Simulation summary

1. V(SH)2 + SH dissociation channel of the isolated V(SH)3 molecule: PBE0-D3(BJ)//ωB97X-D3(BJ) (remark: not checked against measurements) bond dissociation energy at 0 K 2.90 eV
2. 4H-SiC(0001) with a single hydrogen atom chemisorbed on each first-layer Si atom, etch step (*C)3SiH + OH(g) → (*C)3Si• + H2O(g) (OH• taking H), 0.98 nm² supercell: r2SCAN+rVV10 (remark: not checked against measurements; on the hexagonally stacked one of this polytype's two terraces) reaction energy (from the separated reactants to the separated products) -1.31 eV, reaction energy (from the separated reactants to the adsorbed products, before desorption) -1.47 eV, desorption energy of the gaseous product 0.16 eV
3. surface reaction CHC_ads → C2_ads + H_ads on Ru(0001) with 5.9 × 10¹⁴ cm⁻² of preadsorbed N, 1.02 nm² surface supercell: optB88-vdW//rev-vdW-DF2 (remark: the same calculation in rev-vdW-DF2 missed its lab check on clean surfaces' barriers; the layer rearranges into a higher form than its reference, and a lower one may exist) activation barrier from the adsorbed reactant 1.81 eV, reverse activation barrier from the separately adsorbed products 1.09 eV, energy of the transition state less that on the clean surface, both relative to the gas 1.31 eV
4. gas-phase ion-pair dissociation e⁻ + CHF2CN → CF2CN⁺ + H⁻ + e⁻, parent molecule: difluoroacetonitrile: CCSD(T)//ωB97X-D3(BJ) (remark: not checked against measurements) thermochemical threshold energy at 0 K 12.90 eV
5. bare Cu(111), full inhibitor layer of butylsilane (bound by SiH3(nBu) → SiC4H11* + ½ H2), 1.48 nm² cell, 6.1 molecules per nm²: r2SCAN+rVV10 (remark: this method missed its lab check on layers' densities and losses; a denser layer of further products may form) mean reaction energy per molecule -1.10 eV, reaction energy of putting back the most weakly held molecule -1.26 eV
6. amorphous InGaZnO4 of low density (4.75 g/cm³), O atom (bonded to 1 Ga and 2 Zn at 1.83 to 2.02 Å), defect-free, quenched sample 5: LAK on r2SCAN geometries (remark: such values missed their lab check; a learned potential made the glass) quadrupole coupling C_Q of ¹⁷O 5.02 MHz
7. sandwich of non-crystalline SiO2 between TiN(001) slabs (oxygen content raised by 1.7 atoms per nm²), O atom (bonded to 2 Si at 1.64 to 1.67 Å with an angle of 94°; 4.2 Å into the amorphous SiO2 from the electrode's outer plane) in a stack: r2SCAN ΔSCF (remark: atoms' shifts narrowly missed their lab check; one small model of the interface; the shift's zero is unsure by a few tenths of an eV) core-level O 1s binding-energy shift (relative to the mean line 3 to 5.5 Å from the metal in the amorphous SiO2) -0.22 eV
8. gaseous RhCp(CO)(OH2)⁺, cation of: aqua(carbonyl)(cyclopentadienyl)rhodium: ωB97M-V//ωB97X-D3(BJ) ground-state spin multiplicity 2
9. wurtzite AlN alloyed with Zn and V at 4.17% and 2.08% of the cation sites, respectively, zero pressure, one Al45Zn2VN48 SQS: r2SCAN+rVV10 mean Born effective charge of Al (perpendicular to c) 2.56 e, mean Born effective charge of Al (along c) 2.72 e, mean Born effective charge of Zn (perpendicular to c) 1.75 e, mean Born effective charge of Zn (along c) 1.94 e, mean Born effective charge of V (perpendicular to c) 3.02 e, mean Born effective charge of V (along c) 3.64 e
10. interstitial hydrogen in amorphous indium gallium zinc oxide (In:Ga:Zn = 1:1:2), E_F at CBM, ½H2 as reference state, 162-atom structure no. 7: HSE06 (remark: a learned potential made the glass; not checked against measurements) formation energy at the most stable site (charge -1, counting only the hydride at -1) 0.54 eV
11. gaseous SiH3(OMe)⁺, doublet, cation of: methoxysilane: ωB97X-D3(BJ) highest Hirshfeld spin population on one lone H on the central Si 0.04, Hirshfeld spin population on the methoxo ligand 0.90
12. α-quartz SiO2, B_Si–Mg_Si center, charge -2, spin 1/2, about C1 symmetry, nucleus: Si with 4 O at 1.59 to 1.63 Å, 3.09 Å from the atom with the most spin: HSE06 net spin on the atom (in its Voronoi cell) -0.001 electrons
13. In-Ga-Zn oxide (amorphous, 1:2:1 metal atomic ratio), O atom (bonded to 2 In and 1 Ga; 3.09 Å from the defect) at interstitial H (charge +1; as a hydroxyl; nearest metals Ga at 2.4 Å, In at 2.6 Å, In at 2.7 Å, In at 2.9 Å and In at 3.0 Å): r²SCAN (remark: not checked against measurements; a learned potential made the glass; without the cell's charged background, about 0.2 eV higher per unit of positive charge; with the core hole its sign may differ) initial-state O 1s binding-energy shift (relative to its element's mean in the defect-free film) -0.30 eV, initial-state O 1s binding-energy shift (relative to the same atom without the defect) -0.01 eV
14. the gas-phase ion-pair formation e⁻ + MgEt(OH) → MgEt⁺ + OH⁻ + e⁻: CCSD(T)//ωB97X-D3(BJ) (remark: not checked against measurements) thermochemical threshold energy at 0 K 9.43 eV
15. XeF2 on the fully Si–H terminated Si(111) surface, coverage 0.87 per nm², reacted: split into Xe (unbound), F (on Si) and HF (with H from the surface, unbound), 2 Xe-F bonds opened: ωB97M-V//r2SCAN+rVV10 (remark: not checked against measurements; other products may be lower) reactive adsorption energy from the gas (negative if exothermic) -5.97 eV
16. pseudomorphic Nb on Mo(100), 3 monolayers: r2SCAN+rVV10 (remark: the slab's magnetism may be an artefact) work function 4.07 eV, shortest distance from the first layer to substrate Mo 2.79 Å, Bader charge per atom of the first layer 0.36 e, magnitude of the top layer's Hirshfeld spin moment per atom 0.00 μB, top layer's d-band centre relative to the Fermi level 0.65 eV
17. hydroxylated m-HfO2(-111) with terminal and bridging OH coverages of 2.3 and 2.3 nm⁻², Hf atom (in HfI3; bonded to 3 I, and to 3 O of the surface) of reacted HfI4 (split into HfI3 (on Hf and O) and I (on Hf)), adsorbate coverage of 0.76 per nm²: r2SCAN+rVV10 (remark: other products may be lower) shortest bond length Hf-I 2.73 Å, longest bond length Hf-I 2.92 Å, shortest bond length Hf-O (to the surface) 1.98 Å, longest bond length Hf-O (to the surface) 2.24 Å, height above the adsorbate-free surface's top heavy atom 0.7 Å
18. CaTiO3 perovskite, biaxially strained (001) film, ε = +1%, space group P1, pseudo-cubic frame with a ≤ b: PBEsol on r2SCAN+rVV10 geometries (remark: this method missed its lab check) optical permittivity along a 6.11, optical permittivity along b 6.14, optical permittivity along c 6.25
19. the reaction TiNI3* + H* → TiNI2* + HI* on N/Ti-terminated TiN(100): harmonic transition-state theory on RPBE//rev-vdW-DF2 log10 of the forward rate constant in s⁻¹ (200 °C, per site at unit coverages) -2.3, log10 of the forward rate constant in s⁻¹ (300 °C, per site at unit coverages) 0.4, log10 of the forward rate constant in s⁻¹ (400 °C, per site at unit coverages) 2.4, log10 of the backward rate constant in s⁻¹ (300 °C, per site at unit coverages) 9.1
20. free-standing Hf0.5Zr0.5O2 slab (parent phase: antipolar orthorhombic Pbca, orientation: (211), cation layers: 3), indices based on a 10.0 × 5.2 × 5.1 Å unit cell, layered Hf/Zr ordering, bare surfaces: r2SCAN on r2SCAN+rVV10 geometries (remark: not checked against measurements) surface energy (mean of both faces) 1.31 J/m2, energy relative to the bulk monoclinic (P21/c) phase 656.3 meV per cation, energy of the crystal that it was cut from relative to the bulk monoclinic (P21/c) phase 40.9 meV per cation, magnitude of the difference between its faces' vacuum levels 0.01 eV
21. MoP (space group P-6m2), freestanding 0.84 nm thick membrane with (10-10) surface orientation, made, asymmetric slab of 6 atomic layers, P-terminated top surface, T = 300 K, transport along [1-210]: r²SCAN (remark: not checked against measurements) ballistic conductance per width 7.69 G₀/nm, ballistic conductance per cross-sectional area 0.708 ×10¹⁵ S/m², ratio to the bulk's ballistic conductance per area 1.18, ratio to the bulk's conductivity (at the same constant relaxation time) 0.665
22. SH⁻ + TeH fragmentation channel in DEA to gaseous TeH(SH): B2GP-PLYP-D3(BJ)//ωB97X-D3(BJ) (remark: not checked against measurements) thermochemical threshold energy at 0 K -0.12 eV
23. MgZn7Se8 (space group F-43m), Zr on Mg's site, an ordered alloy: DD-RSH-CAM (remark: less sure for a partly filled d or f shell) transition level above valence band (+2/+1) 1.73 eV, transition level below conduction band (+2/+1) 1.47 eV, transition level above valence band (+1/0) 2.70 eV, transition level below conduction band (+1/0) 0.50 eV
24. ZrSi2 (021) (space group Cmcm), outer planes as cut: Si/Si/Si/Si at depths of 0.0/0.4/1.3/1.6 Å, axes: 3.7 × 14.8 × 3.7 Å: r2SCAN+rVV10//rev-vdW-DF2 (remark: not checked against measurements; the surface reconstructs far from this termination) surface energy (at mid-range chemical potentials) 2.26 J/m2
25. AlRu (space group Pm-3m), free-standing [111] nanowire (d = 1.56 nm), 74 atoms per unit cell, composition Al37Ru37: RPBE on rescaled r2SCAN geometries (remark: not checked against measurements) excess energy over the bulk crystal (0 K) 0.484 eV/atom, excess energy per nominal surface area (0 K) 2.22 J/m²
26. bare W(110), reaction MoO2Cl2 → MoO2Cl* + Cl* at a full inhibitor layer of acetic acid (bound by AcOH → C2H3O2* + ½ H2; 7.4 per nm²), less one molecule per cell,, 1.48 nm² cell: optB88-vdW//r2SCAN+rVV10 (remark: not checked against measurements; an unconfirmed saddle; the inhibitors move aside, over an unknown barrier) transition-state energy (relative to the separated reactants) 0.40 eV, activation barrier (from the adsorbed state) 1.59 eV
27. adsorbed rhodium cluster of 5 atoms on single-layer MoS2, most stable structure that is 3D or stands on the surface: r2SCAN+rVV10 shortest Rh-Rh distance within the cluster 2.53 Å, shortest distance to a surface S atom 2.17 Å, net Bader charge on the cluster 0.68 e, net Hirshfeld spin moment on the cluster 4.0 μB, adhesion energy against the free cluster frozen in this shape (positive if bound) 8.25 eV
28. O vacancy in the vicinity of the a-InGaZnO4/a-SiO2 interface (model no. 2), 1.8 Å into the amorphous SiO2 from interface 2, total charge 0, reaction: the O vacancy + H2 → 2 H on its cations: RPBE + transition-state theory with a kT/h prefactor (remark: one path at one site in one model; not checked against measurements) log10 of the zero-point-corrected forward rate per second (at 125 °C) -12.0, log10 of the zero-point-corrected forward rate per second (at 400 °C) -1.6, log10 of the zero-point-corrected reverse rate per second (at 125 °C) -5.8, log10 of the zero-point-corrected reverse rate per second (at 400 °C) 2.1
29. w-Al0.75Sc0.25N:B with B at 8.33% of cation sites, (0001) film, +1% biaxial strain, Al32Sc12B4N48 SQS cell, homogeneous polarization switching via the h-BN-like structure: GGA-PBEsol (remark: not checked against measurements) switching barrier 138.0 meV per formula unit, energy of the reversed state relative to the start, with the dopants left in place 6.8 meV per formula unit
30. an adlayer of CN on Al-terminated Al3Ta(110), 1.4 nm² cell: r2SCAN+rVV10//rev-vdW-DF2 (remark: not checked against measurements) mean formation energy per adsorbate (0.7 per nm², against CH4(g), NH3(g) and H2(g)) 2.57 eV
31. perovskite SrTiO3 with 6 Y for Sr and 6 Al for Ti in 8 formula units, one quasi-random cell, stress-free, space group Pm: GGA-PBEsol (remark: not checked against measurements) lowest zone-center optical phonon (40-atom cell, no LO-TO splitting) 89 cm-1, highest zone-center optical phonon (40-atom cell, no LO-TO splitting) 774 cm-1
32. In-Ga-Zn oxide (amorphous, 4:2:3 metal atomic ratio), O atom (bonded to 1 Ga and 2 Zn; to 1 Ga and 3 Zn without the defect; 2.93 Å from the defect) at an O vacancy holding two H (charge 0; as two H on metals; the missing O was bonded to 3 In; nearest metals In at 1.9 Å, In at 2.2 Å, In at 2.3 Å, Zn at 2.9 Å and Zn at 3.2 Å): r²SCAN (remark: such values missed their lab check; a learned potential made the glass) quadrupole coupling C_Q of ¹⁷O -3.97 MHz, field-gradient asymmetry η 0.57